First-principles data

crystal  case  theory  remark  shortest Ag-O distance from the solute [Å]  shortest Ag-Ru distance from the solute [Å]  shortest Ag-Si distance from the solute [Å]  Bader charge of the Ag solute [e]  Voronoi volume of the Ag solute [Å³]
Ag at the coincidence interface of Ru(0001) with O-terminated α-quartz SiO2(0001)  most stable site, one solute atom per 0.82 nm², matched at 13:4 surface cells, rotated by 13.9°, SiO2 strained by -0.9% and -0.9%  r2SCAN  an idealized interface, with no sites tried inside the SiO2  2.62  2.75  3.34  0.19  16.0